We ran optB88-vdW on rev-vdW-DF2 geometries on an ordered monolayer of the phosphonic acid C12H27O3P (R-PO(OH)2 → RPO3H* + ½ H2, R = dodecyl) on clean Mo(110) (3.58 molecules per nm², 1 per cell) (remark: not checked against measurements) and found that its reaction energy per molecule relative to the uncoated surface and gas-phase molecules (negative = favorable) is -4.11 eV.